Calculated properties

With rev-vdW-DF2, we obtain for the reaction Zn(N(CH3)2)(C2H5)* → Zn(N(CH3)2)* + C2H5* on W(110) a Zn-C bond length in the transition state (breaking bond) of 2.67 angstrom, a magnitude of the TS imaginary frequency with the slab atoms held fixed of 182 1/cm, a net QTAIM charge on the adsorbate in the transition state of -0.71 e and a ΔZPE‡ (forward) of -0.05 eV. Calculations on the decomposition of Zn(C2H5)* to Zn* + C2H5* over Ru(0001) with rev-vdW-DF2 yield a Zn-C bond length in the transition state (breaking bond) of 2.08 angstrom, a magnitude of the TS imaginary frequency with the slab atoms held fixed of 92 1/cm, a net QTAIM charge on the adsorbate in the transition state of 0.12 e and a ΔZPE‡ (forward) of -0.05 eV. Calculations on the reaction Zn(C2H5)F* → ZnF* + C2H5* on Mo(110) with rev-vdW-DF2 yield a Zn-C bond length in the transition state (breaking bond) of 2.55 angstrom, a magnitude of the TS imaginary frequency with the slab atoms held fixed of 110 1/cm, a net QTAIM charge on the adsorbate in the transition state of -0.91 e and a ΔZPE‡ (forward) of -0.01 eV.